Q: What does DFT-r2SCAN give for Sb-121 Moessbauer spectrometry of La3Zn3SbSi2O14 (P321)?
A: The isomer shift against InSb (Sb) is 8.06 mm/s, the quadrupole coupling (Sb) is 0.13 mm/s, the field gradient Vzz (Sb) is -0.29 ×10²¹ V/m² and the field gradient's asymmetry (Sb) is 0.00.

Q: What does DFT-r2SCAN give for Sc4O (Pm-3m)?
A: The interband ε2 (3 eV) is 7.9 and the interband ε2 (5 eV) is 4.3.

Q: What does DFT-r2SCAN give for Mg2In8Al (P4/mmm)?
A: The states at the Fermi level per eV per atom of its element (In 5s) is 0.14, the states at the Fermi level per eV per atom of its element (In 5p) is 0.31 and the states at the Fermi level per eV per atom of its element (Al 3p) is 0.22.

Q: What does DFT-r2SCAN give for PdAg2F (P-6m2)?
A: The absorption of a small sphere in water (400 to 700 nm) is 27 μm²/μm³ and the absorption of a small sphere in water (700 to 1350 nm) is 8.9 μm²/μm³.

Q: What does r²SCAN+U give for SrCuAs2O7 (P21/c)?
A: The quadrupole coupling size (Cu) is 92.5 MHz and the highest NQR line (Cu) is 46.3 MHz.

Task: estimate the r²SCAN+rVV10 result for C3H6N8Na2O4 (P-1).
Answer: mean Bader basin volume (Na) 8.6 Å³, mean Bader basin volume (C) 6.9 Å³, mean Bader basin volume (O) 18.7 Å³, mean Bader basin volume (N) 13.6 Å³ and mean Bader basin volume (H) 1.9 Å³

Q: What does r²SCAN+U give for Ba3Cr2PuO9 (P-3m1)?
A: The calculated band gap is 0.92 eV.

Q: What does DFT-r2SCAN give for Ba2Pt6BSb (R-3m)?
A: The nearest neighbours (Pt–B) is 2.17 Å, the nearest neighbours (Pt–Sb) is 2.67 Å and the nearest neighbours (Ba–Pt) is 3.31 Å.

Task: estimate the DFT-r2SCAN result for Sb-121 Moessbauer spectrometry of MnAmSbO6 (P-31c).
Answer: isomer shift against InSb (Sb) 7.76 mm/s, quadrupole coupling (Sb) -1.78 mm/s, field gradient Vzz (Sb) 4.07 ×10²¹ V/m² and field gradient's asymmetry (Sb) 0.22

Task: estimate the DFT-r2SCAN result for In2MoO6 (P42/mnm).
Answer: mean electron effective mass 0.72 electron masses

Task: estimate the r²SCAN+rVV10 result for Rb2Ag2GeSe4 (Fddd).
Answer: distance to the next valence band 0.10 eV

Q: What does DFT-r2SCAN give for LaNiCuAl5 (Imm2) (remark: metallic, and in good metals electrons carry most of the heat)?
A: The bulk over shear modulus is 1.48, the longitudinal sound speed is 6.31 km/s, the transverse sound speed is 3.76 km/s, the mean sound speed is 4.16 km/s, the Debye temperature is 480 K and the minimum lattice thermal conductivity is 1.2 W/(m K).

Q: What does DFT-HSE06 give for As2TeSe6 (C2/m)?
A: The calculated band gap with spin-orbit coupling is 0.00 eV.

Task: estimate the DFT-r2SCAN result for Ca4In2Sn5 (P2/m).
Answer: electrons per atom (filled shells, In 5s) 1.3, band centre from the Fermi level (filled shells, In 5s) -5.71 eV, electrons per atom (filled shells, In 5p) 2.5, band centre from the Fermi level (filled shells, In 5p) -2.76 eV, electrons per atom (filled shells, Sn 5s) 1.6 and band centre from the Fermi level (filled shells, Sn 5s) -7.07 eV

Q: What does DFT-r2SCAN give for Zr5NbZn4 (P4/mmm)?
A: The absorption of a small sphere in water (400 to 700 nm) is 13 μm²/μm³ and the absorption of a small sphere in water (700 to 1350 nm) is 5.5 μm²/μm³.

Q: What does DFT-r2SCAN give for Ta8VC4S8 (R-3m)?
A: The mean Bader charge (Ta) is 1.89 e, the mean Bader charge (V) is 1.37 e, the mean Bader charge (C) is -2.05 e and the mean Bader charge (S) is -1.04 e.